Calculated properties

Within r2SCAN, an O atom (neighbours Ga at 1.81 Å (which has 4 O), Zn at 1.98 Å (4 O), In at 2.10 Å (5 O); 3.25 Å from the defect) at an O vacancy (charge +1; the missing O was bonded to 2 In and 1 Ga; nearest metals Ga at 1.7 Å, In at 1.9 Å, In at 2.4 Å, Zn at 3.2 Å and Zn at 3.3 Å) in amorphous InGaZnO4 cooled from the melt at 3 K/ps (remark: not checked against measurements; a learned potential made the glass; this form is never the stable one in HSE06) is found to have an isotropic ¹⁷O hyperfine coupling of -39.9 MHz, a principal ¹⁷O hyperfine value (smallest in size) of -28.1 MHz, a principal ¹⁷O hyperfine value (middle in size) of -28.2 MHz and a principal ¹⁷O hyperfine value (largest in size) of -63.5 MHz.